B$_2$NP in No. 160 | DFT-LDA | energy of formation: -0.5 eV per atom
ordered Ca$_{0.5}$Sr$_{0.5}$SnO$_3$ in No. 123 | SevenNet-0 (machine-learned potential) | elastic constant C44: 66.59 GPa | Poisson's ratio (Hill average): 0.268 | longitudinal speed of sound in a polycrystal: 6.649 km/s | transverse speed of sound in a polycrystal: 3.745 km/s | elastic Debye temperature: 518.8 K
antiperovskite Fe$_3$ZnC, +1.6% biaxial strain in the (001) plane, other dimensions held | r2SCAN meta-GGA | net moment: 1.4 μB per atom
Fe$_2$PtPd in No. 47 | MACE-MPA-0 (machine-learned potential) | energy of formation: -0.1 eV per atom